Simulation summary

Crystal, Symmetry, System, Theory, Remark, Result
BaGaTaO₅(010) surface, "C2/c, no. 15", film 9.4 angstroms in thickness, r²SCAN, -, calculated smallest direct gap 1.789 eV
W₄PtCuAl₁₀, "Fmmm, no. 69", "Zn(Al) center (next to 6 Al, 1 Cu, 1 Pt and 4 W), substituted fraction x = 1/20", HSE, -, D(E) averaged from about 0.4 eV below to about 0.4 eV above EF 0.282 states/eV per atom
Sr2SbBr, R-3m, -, GGA-PBEsol, doubtful, εs 15.1
Mo₃Co₃Al₂(10-10) surface, "R32, no. 155", film 6.0 angstroms in thickness, r²SCAN, -, electron work function 4.55 eV
Ca₂Mg₆Y, "P6/mmm, no. 191", "Ca(Mg)[0] center, cell size N_atoms = 27", TPSS, -, D(E) averaged from about 0.4 eV below to about 0.4 eV above EF 0.863 states/eV per atom
TiNbCN(110) surface, "I4₁md, no. 109", film 4.6 angstroms in thickness, HSE, doubtful: it includes the strain energy of another functional's geometry, surface energy γ 3.30 J m⁻²
cubic perovskite SrSiO₃, -, "Nb(Si) center, Nb doping level: 25%", r²SCAN, -, a-axis lattice constant 3.761 Å; average bond length at the dopant site (6 nearest neighbors) 2.023 Å; volume change per atom 8.680 %
L21 MgNi₂Sb, -, -, GGA-PBEsol, -, D(E) averaged from about 0.4 eV below to about 0.4 eV above EF 0.464 states/eV per atom
1T-TiS₂, -, "Ge(Ti) center, substituted fraction x = 1/9", PET-OMAD-S+D3(BJ) (machine-learned potential), -, substitution energy 3.70 eV
CoAu3Al6, P3m1, -, MACE-MPA-0 (machine-learned potential), without LO-TO splitting, highest phonon wavenumber at q = 0 (without LO–TO splitting) 342 1/cm
Au₃Ag₇Al, "P3, no. 143", "V(Ag)[0] center (next to 9 Ag and 3 Au), cell size N_atoms = 33", r2SCAN+D3(BJ)-ATM, -, D(E) averaged from about 0.4 eV below to about 0.4 eV above EF 0.267 states/eV per atom
Bi₂Sb₄SeTe₈, -, "Te(Bi)[0] center (next to 2 Se and 4 Te) in a sheet, cell size N_atoms = 30", HSE, doubtful, electron work function 4.91 eV
ordered ZrSe₁.₅Te₀.₅, "C2/m, no. 12", -, r2SCAN+D3(BJ), -, a-axis lattice constant 14.40 Å; b-axis lattice constant 3.839 Å; c 13.28 Å
CaFe₆Ge₆, "P6/mmm, no. 191", "Mo(Fe) center, substituted fraction x = 1/18", GGA-PBEsol, doubtful, a-axis lattice constant 5.028 Å; c 8.033 Å; average bond length at the dopant site (10 nearest neighbors) 2.584 Å; volume change per atom 1.878 %
RbRuCl6, R-3m, "O substituting for Cl, 1 in 24", r2SCAN+D3(BJ)-ATM, -, substitution energy 1.02 eV
Fe₂Ir₄Pt₃, "C2/m, no. 12", -, PBEsol+DMFT, not the ground state, calculated bandgap 0.00 eV
Ca₂La₂Pd₂CuAg, "Cm, no. 8", -, AM05, -, D(E) averaged from about 0.4 eV below to about 0.4 eV above EF 0.691 states/eV per atom
Sr8Cd2In2SnSi3, Fmm2, -, r²SCAN, -, "E_mix (ref. Sr₄CdInSi₂ and Sr₄CdInSn₂, both Pmm2) 6.184 meV per atom"
RaBiO2I, Cmcm, "(100) surface, 6.2 Å film", GGA-PBEsol, -, calculated bandgap 2.52 eV
Ti5VAlC3, R3m, "neutral V interstitial, 40-atom cell", GGA-PBEsol, -, largest atomic shift in the host crystal 1.671 Å
Ag₂O₃, "Fdd2, no. 43", -, GW (G0W0 from r2SCAN), -, calculated width of the largest electronic gap close to EF 1.283 eV; calculated energy gap between occupied and unoccupied states 1.283 eV
PdIn₂(111) surface, "Fm-3m, no. 225", film 11.0 angstroms in thickness, HISS, doubtful: it includes the strain energy of another functional's geometry, surface energy γ 0.89 J m⁻²
α-TiCl₃, -, "nanosheet, 1-layer-thick film", LDA, -, D(E) averaged from about 0.2 eV below to about 0.2 eV above EF 0.823 states/eV per atom; near-EF spin polarization 99.14 %; maximum local spin moment 0.738 μ_B
MgTiIrRh, "F-43m, no. 216", "Mg(Ir)[0] center, cell size N_atoms = 32", GGA-PBEsol, -, D(E) averaged from about 0.4 eV below to about 0.4 eV above EF 0.313 states/eV per atom